Computed values

short-circuited SrVO$_3$(001)/wurtzite AlN(0001)/SrVO$_3$(001) capacitor with VO$_2$-terminated electrodes, abrupt single-domain model, 8 cation planes across the film, cubic perovskite SrVO$_3$ lattice-matched to the film by strain; PBEsol with a finer k-mesh on r²SCAN+rVV10 geometries (remark: the same calculation in HSE06 missed its lab check; an electrode reconstructed; sensitive to spin); electron barrier height for polarization directed away from the interface 2.94 eV; n-type SBH (polarization into the interface) 1.42 eV; hole barrier height for polarization directed away from the interface 1.23 eV; Φ$_p$ (P pointing toward the interface) 2.75 eV
phenol adsorbed on Si(100)-(2×1), with one H on each dimer atom, intact molecule, surface coverage 0.85 nm^-2; ωB97M-V//r²SCAN+rVV10 (remark: not checked against measurements); E$_{ads}$ (negative for stable adsorption) -0.41 eV
reaction NiCp(NO)(g) + 2 SiH4(g) → NiSi2(s) + 1/3 CpH(g) + 2/3 C2H2(g) + HCN(g) + CO(g) + 13/3 H2(g); rev-vdW-DF2 (remark: this method missed its lab check, putting depositions too far uphill); ΔE$_{rxn}$ (electronic) 0.34 eV; reaction free energy at 200 °C with each gas at 1 bar -2.74 eV; reaction free energy at 300 °C with each gas at 1 bar -3.31 eV; reaction free energy at 400 °C with each gas at 1 bar -3.88 eV
the gas-phase dissociative electron attachment e⁻ + BMe2(OCH2CF3) → BMe2 + OCH2CF3⁻; PBE0-D3(BJ)//ωB97X-D3(BJ) (remark: not checked against measurements); reaction threshold energy from thermochemistry at 0 K 3.33 eV
the gas-phase dissociative electron attachment e⁻ + SnF2(NH2) → SnF2 + NH2⁻; B2GP-PLYP-D3(BJ)//ωB97X-D3(BJ) (remark: not checked against measurements); reaction threshold energy from thermochemistry at 0 K 0.32 eV
NiSi in Pnma, orthorhombic, V$_{\mathrm{Ni}}$ center; LAK + defect scattering theory (remark: not checked against measurements); Δρ$_0$,avg/c in the dilute limit 11.7 μΩ cm per at.%
gaseous VMe3⁻, quartet, anion of: trimethylvanadium; ωB97X-D3(BJ); net Hirshfeld charge on the V atom 0.17 e; Hirshfeld charge q(CH3) of each methyl ligand -0.39 e; Hirshfeld spin population on the V atom 2.84; sum of Hirshfeld atomic spin populations within each CH3 ligand 0.05
free pair of neutral nitrogen and manganese atoms, lowest state identified, atoms colliding head-on, vs. initial relative kinetic energy; scalar-relativistic ωB97M-V (remark: not checked against measurements); distance of closest approach r$_0$ at E = 1000 eV 0.3531 angstrom; distance of closest approach r$_0$ at E = 3000 eV 0.2189 angstrom